First-principles data

We ran DFT (r2SCAN) on the (110) surface of HfVW (Imma) and found that its E_vac − EF is 3.68 eV. We ran DFT (r2SCAN) on the (010) facet of Sc3Fe2Si3 (Cmcm, no. 63) and found that its E_vac − EF is 3.22 eV.